{"formula": "CuPS", "sg": "Pnma, orthorhombic", "xc": "r2SCAN", "cell length a [Å]": 11.08, "b lattice parameter [Å]": 3.548, "c [Å]": 5.281}